crystal  space group  case  method  remark  result  lab value
low-cristobalite aluminum phosphate  -  -  SCAN  doubtful: it includes the strain energy of another functional's geometry  energy relative to the P3121 structure 7.85 meV/atom  -
beta-gallium(III) selenide  -  -  GLLB-SC  -  electron effective mass 0.18 electron masses  -
A7 antimony  -  -  PET-OMat-S (machine-learned potential)  -  lowest optical phonon at the zone centre (negative if imaginary) 116.5 cm⁻¹  -
TaV4WC6  P-6  +1.6% biaxial strain in the (0001) plane  GGA-PBE  -  density of states within about 0.4 eV of the Fermi level 0.878 states/eV per atom  -
aluminum antimonide  F4̄3m, cubic  -  GW (G0W0 from PBE)  -  calculated band gap 1.74 eV  band gap 1.62 eV (cubic, 298 K)
MgScGaO4  R3m  -  GGA-PBE  -  calculated smallest direct gap 3.190 eV  -
AuPt  P4/mmm, tetragonal  -  CHGNet 0.3.0 (machine-learned potential)  -  bulk modulus 207 GPa  -
layered LiO₂Rh  R3̄m, rhombohedral  -  GGA-PBEsol  -  bulk modulus 130 GPa  -
ordered In₀.₅Al₀.₅N  P3m1, trigonal  P = 4.5 GPa  GGA-PBEsol  -  lowest optical phonon at the zone centre (negative if imaginary) 139.1 cm⁻¹  -
AgAlB₄C₄  P2/m, monoclinic  -1% [001] uniaxial strain  PET-OMAD-S (machine-learned potential)  -  volume 9.4 Å³ per atom  -
AuInTe₂  P6̄m2, hexagonal  P = 1 GPa  LDA  -  change in volume -2.457 %  -
ordered Sn₀.₅Ge₀.₅S₀.₅Se₁.₅  P3m1, trigonal  -1% [11̄00] uniaxial strain  r2SCAN+D3(BJ)  -  volume 23.7 Å³ per atom  -
dicalcium nitride  R3̄m, rhombohedral  P = 4.5 GPa  LDA  -  density of states within about 0.2 eV of the Fermi level 0.333 states/eV per atom; mean Fermi velocity 4.155 10⁵ m/s  -
Ge₃SSeTe  P3m1, trigonal  -  WC  -  hole mass (harmonic mean over directions) 0.290 m_e  -
gamma-indium monoselenide  R3m, rhombohedral  +3% [0001] uniaxial strain  r2SCAN+D3(BJ)-ATM  without LO-TO splitting  highest zone-center phonon 228 cm⁻¹  unstrained InSe (γ (3R), R3m): highest zone-centre phonon 225 cm⁻¹ (single crystal, A1 nonpolar mode, Raman scattering)
CuHf₂Ni  Amm2, orthorhombic  ε_biax = +1.6% in the (010) plane, all other strains zero  GGA-PBEsol  doubtful: the average over energy may be far from the value at the Fermi level itself, and can even change the other way  density of states within about 0.2 eV of the Fermi level 0.989 states/eV per atom  -